Calculated properties

wurtzite AlN [P63mc], Mg on Al's site next to Mg on Al's site, charge +1, spin 3/2, about C1 symmetry, nucleus: Al with 4 N at 1.87 to 1.90 Å, 3.75 Å from the atom with the most spin by PBEsol on HSE06 geometries (remark: not a gapped ground state in this method; the isotropic part lacks core polarization) -> isotropic component of the aluminum-27 hyperfine interaction -6.07 MHz, ²⁷Al anisotropic hyperfine constant b (A∥ = a + 2b) 0.26 MHz